Computed values

Crystal & Case & Theory & Wiberg bond order from Pb to the ligand's sulfuryl O & Lowest Wiberg index between lead and an aqua ligand & max. WBI(Pb–OH2) \\
\hline
[Pb(SO$_{4}$)(H$_{2}$O)$_{3}$] in water & distorted seesaw, singlet, ligand bound by 1 sulfuryl O; ligand, in any protonation state: sulfate & ωB97M-V/SMD//B3LYP-D4 with no outer waters & 0.36 & 0.21 & 0.28 \\